Calculated properties

At the DD-PBE0 on HSE06 geometries level, the C_N-Mg_Al complex in AlN (charge 0, spin 1, about Cs symmetry, nucleus: Al with 3 N at 1.86 to 1.90 Å and 1 C at 1.95 Å, 1.95 Å from the atom with the most spin) (remark: the ground state is unsure) shows a quadrupole coupling eQVzz/h of ²⁷Al of 3.95 MHz and a net spin on the atom (in its Voronoi cell) of 0.007 electrons. At the DFT-HSE06 level, the Ru_i defect in α-Al2O3 (R-3c, No. 167) (charge 0, spin 1, about S6 symmetry, nucleus: Al with 6 O at 1.85 to 2.01 Å, 2.81 Å from the atom with the most spin, mean of 6 alike) (remark: the ground state is unsure) shows a quadrupole coupling eQVzz/h of ²⁷Al of -1.93 MHz, a field-gradient asymmetry η of 0.85, a net spin on the atom (in its Voronoi cell) of -0.003 electrons, a net p spin on the atom (in its PAW sphere) of -0.001 electrons and a net d spin on the atom (in its PAW sphere) of -0.001 electrons. At the DFT-HSE06 level, Al on Si's site next to Be on Si's site in 4H-SiC (P63mc) (4H polytype, charge -1, spin 1, on the hexagonal site of Si and the hexagonal site of Si, about C1 symmetry, nucleus: Al with 4 C at 1.96 to 2.01 Å, part of the defect, 3.63 Å from the atom with the most spin) (remark: the ground state is unsure) shows a quadrupole coupling eQVzz/h of ²⁷Al of 6.60 MHz, a field-gradient asymmetry η of 0.42, a net spin on the atom (in its Voronoi cell) of 0.032 electrons, a net s spin on the atom (in its PAW sphere) of -0.002 electrons, a net p spin on the atom (in its PAW sphere) of 0.019 electrons and a net d spin on the atom (in its PAW sphere) of 0.011 electrons. At the PBEsol on HSE06 geometries level, Al on Si's site next to Y on Zr's site in ZrSiO4 (I41/amd) (charge -1, spin 1/2, about Cs symmetry, nucleus: Al with 4 O at 1.70 to 1.80 Å, part of the defect, 1.8 Å from the atom with the most spin) (remark: the sign means little, as η is near 1) shows a quadrupole coupling eQVzz/h of ²⁷Al of -12.1 MHz. According to PBEsol on HSE06 geometries, the Al_Si-S_O complex in α-quartz SiO2 (P3221, No. 154) (charge 0, spin 1/2, about C1 symmetry, nucleus: Al with 3 O at 1.69 to 1.71 Å and 1 S at 2.33 Å, part of the defect, 2.33 Å from the atom with the most spin) has a quadrupole coupling eQVzz/h of ²⁷Al of 19.0 MHz and a net spin on the atom (in its Voronoi cell) of -0.005 electrons. At the r2SCAN on HSE06 geometries level, the Al_Y defect in cubic Y2O3 (Ia-3, No. 206) (charge -1, spin 1/2, on the Y site with 6 O at a mean 2.28 Å, about C1 symmetry, nucleus: Al with 4 O at 1.85 to 1.89 Å, part of the defect, 3.64 Å from the atom with the most spin) shows a quadrupole coupling eQVzz/h of ²⁷Al of -4.34 MHz and a net spin on the atom (in its Voronoi cell) of 0.004 electrons. According to DD-PBE0 on HSE06 geometries, the Al_Hf-N_O complex in ordered Hf0.5Zr0.5O2 (Pc, No. 7) (polar orthorhombic phase, Hf and Zr in alternate (001) planes, charge +1, spin 1/2, on the O site with 2 Hf and 1 Zr at a mean 2.11 Å, about C1 symmetry, nucleus: Al with 4 O at 1.81 to 2.00 Å and 1 N at 1.93 Å, part of the defect, 1.93 Å from the atom with the most spin) has a quadrupole coupling eQVzz/h of ²⁷Al of -9.76 MHz and a net spin on the atom (in its Voronoi cell) of -0.004 electrons. According to PBEsol on HSE06 geometries, the Al_La-Zr_La complex in hexagonal La2O3 (charge 0, spin 1/2, about Cs symmetry, nucleus: Al with 4 O at 1.78 to 1.84 Å, 1 Zr at 3.12 Å and 2 La at 3.23 Å, part of the defect, 3.12 Å from the atom with the most spin) (remark: this charge is never the stable one) has a quadrupole coupling eQVzz/h of ²⁷Al of 9.71 MHz and a net spin on the atom (in its Voronoi cell) of 0.010 electrons.